Fe2Co (I4/mmm) was studied in r2SCAN, where its E_form equals -0.17 eV/atom. tetragonal Cu2Al4Bi (#139) was studied in r2SCAN, where its E_form equals -0.13 eV/atom. Within r²SCAN+rVV10, (B3P4H16)(BF4) (Cm) is found to have an E_form of -0.70 eV/atom. MgCN2 (I-42d) was studied in r²SCAN+rVV10, where its E_form equals -0.25 eV/atom. Experiment gives MgCN2 (R-3m) a formation enthalpy of -252.3 kJ/mol. Within r2SCAN, TlBa2BiTi4O12 (Amm2) is found to have an E_form of -2.91 eV/atom. tetragonal PdHgAs (#139) was studied in PBEsol, where its E_form equals -0.17 eV/atom. Within r2SCAN, orthorhombic LuCo2Si2 (#57) is found to have an E_form of -0.58 eV/atom. tetragonal HfTiN2 (#123) was studied in r2SCAN, where its E_form equals -1.89 eV/atom. Within r2SCAN, hexagonal Pt3B2 (#194) is found to have an E_form of -0.19 eV/atom. Within r2SCAN, orthorhombic TcCo (#51) is found to have an E_form of 0.04 eV/atom. Within r2SCAN, cubic NiBe7 (#225) is found to have an E_form of -0.10 eV/atom. Within r²SCAN+rVV10, orthorhombic Pt3In2Sb (#63) is found to have an E_form of -0.59 eV/atom. Within r2SCAN, rhombohedral Bi5GaF6 (#155) is found to have an E_form of -1.61 eV/atom. orthorhombic Sr7Ru3O13 (#55) was studied in r2SCAN, where its E_form equals -2.40 eV/atom. Within r²SCAN+D4, trigonal BiTe2 (#164) is found to have an E_form of -0.09 eV/atom. In2SnSe3 (P3m1) was studied in r²SCAN+rVV10, where its E_form equals -0.55 eV/atom. cubic PbRe4O12 (#229) was studied in r2SCAN, where its E_form equals -1.67 eV/atom. orthorhombic ZnIn2NF5 (#31) was studied in r²SCAN+rVV10, where its E_form equals -2.06 eV/atom. orthorhombic FeCo2Si6 (#63) was studied in r2SCAN, where its E_form equals -0.32 eV/atom. Within r2SCAN, hexagonal NaPd3Tl4Pb (#191) is found to have an E_form of -0.16 eV/atom. Within r2SCAN, tetragonal Mn2NiBe (#129) is found to have an E_form of -0.15 eV/atom. Within r²SCANh, rhombohedral BiCdO3 (#146) is found to have an E_form of -1.11 eV/atom. monoclinic CoCrB2O6 (#15) was studied in r²SCAN+U, where its E_form equals -2.19 eV/atom. Within r2SCAN, Mo8O15N (P1) is found to have an E_form of -1.99 eV/atom. Within r2SCAN, trigonal CaNd3Sc4Te8 (#164) is found to have an E_form of -1.50 eV/atom. Within r2SCAN, orthorhombic HfSn3O8 (#47) is found to have an E_form of -2.34 eV/atom. wurtzite CoO was studied in r2SCAN, where its E_form equals -1.11 eV/atom. In experiments on CoO (cubic, Fm-3m), the formation enthalpy is -237.9 kJ/mol, or -1.233 eV/atom (298.15 K). NaBa2InTe3 (R3m) was studied in r²SCAN+rVV10, where its E_form equals -1.42 eV/atom. Within r²SCAN+D4, BiAsO3 (Pc) is found to have an E_form of -1.37 eV/atom. Within r2SCAN, monoclinic Au5Si3 (#5) is found to have an E_form of 0.05 eV/atom. Within r²SCAN+rVV10, monoclinic Ga5Si2As5Se4 (#5) is found to have an E_form of -0.41 eV/atom. ScMgRuH6 (F-43m) was studied in r2SCAN, where its E_form equals -0.43 eV/atom.